DFT results

We ran DFT (r2SCAN) on the Hf-Ni-Ga compound Hf<sub>3</sub>Ni<sub>2</sub>Ga (space group P4/mmm, tetragonal) and found that its c-axis resistivity scaling figure of merit (ρ<sub>0λ</sub>) is 16.45 10⁻¹⁶ Ω m².
When KNa<sub>5</sub>H<sub>4</sub>F<sub>2</sub> (space group Cmmm, orthorhombic) is calculated with DFT (r2SCAN), the electron effective mass m* is 1.06 m0.
We ran DFT (r2SCAN) on MgBeZn2Se4 (space group R3m) and found that its lowest q = 0 optical phonon frequency ν<sub>opt</sub> (minus sign if imaginary) is 43.91 cm^-1.
When Pb2CaMoO6 (space group C2/m) is calculated with N12, the Debye characteristic temperature from elastic data is 311.7 K.